Calculated properties

crystal & case & method & remark & result \\
\hline
Mo((CH3)3CN)2Cl2 adsorbed on Mo(110) precovered with 6.8 N per nm² & 1.75 nm² cell & rev-vdW-DF2 & the surface itself rearranges; the layer rearranges into a higher form than its reference, and a lower one may exist; it may split as it lands & shortest bond from adsorbate Mo to surface Mo 2.40 Å; shortest bond from adsorbate N to surface Mo 1.94 Å; shortest bond from adsorbate Cl to surface Mo 2.54 Å; longest C-C bond length within the adsorbate 1.54 Å; longest Mo-N bond length within the adsorbate 1.98 Å; longest C-N bond length within the adsorbate 1.52 Å \\
Mo(NH)I3* on the Mo/N-terminated β-Mo2N(001) surface & - & rev-vdW-DF2 & the program warned about an electronic state; some starts fell apart, so it may be short-lived & shortest bond from adsorbate Mo to surface Mo 2.85 Å; shortest bond from adsorbate I to surface Mo 2.80 Å; shortest bond from adsorbate N to surface Mo 2.00 Å; longest Mo-I bond length within the adsorbate 2.92 Å; Mo-N bond length within the adsorbate 1.87 Å; N-H bond length within the adsorbate 1.03 Å \\